When hcp Ru (21-31) twin boundary, Sn segregant (solute on the Ru site 1.6 Å away from the interface plane, boundary area of 0.93 nm² per solute atom) is calculated with r2SCAN (remark: this method missed its lab check), the solute binding energy relative to a substitutional site in bulk Ru, negative if bound is -0.78 eV.

We ran r2SCAN on Nb at the Ru(0001)/Ta-terminated WC-type TaN(0001) coincidence interface (solute on the most compressed Ru site, one per 1.01 nm², 16:13 cell match, 13.9° rotation, TaN strain 2.2% and 2.2%) (remark: not checked against measurements; an idealized interface, with no sites tried inside the TaN) and found that its solute binding energy relative to a substitutional site in bulk Ru, negative if bound is 0.16 eV.

When Zn at the coincidence boundary between Ru (0001) and trigonal α-quartz SiO2 (0001) terminated by O (solute on an Ru site 0.7 Å from the interface, one per 0.82 nm², 13:4 cell match, 13.9° rotation, SiO2 strain -0.9% and -0.9%) is calculated with r2SCAN (remark: not checked against measurements; an idealized interface, with no sites tried inside the SiO2; may depend strongly on the coverage), the solute binding energy relative to a substitutional site in bulk Ru, negative if bound is -0.93 eV.

We ran r²SCAN+rVV10 on Al at the coincidence interface of Ru(0001) with two sheets of graphene (substituting on the most compressed Ru site, one solute atom per 0.82 nm², matched at 13:16 surface cells, rotated by 13.9°, graphene strained by -1% and -1%) (remark: not checked against measurements; an idealized interface, with no sites tried inside the graphene) and found that its solute binding energy relative to a substitutional site in bulk Ru, negative if bound is -0.36 eV.

We ran PBEsol on S at the Ru(0001)/TiN(111) coincidence interface with N-terminated TiN (1 solute per 1.01 nm², 16:13 surface unit cell match, twist angle 13.9°, TiN strain 0.3% and 0.3%) (remark: not checked against measurements; an idealized interface, with no sites tried inside the TiN) and found that its solute segregation energy to the lowest-energy site from a substitutional site in bulk Ru (negative if bound) is -1.69 eV.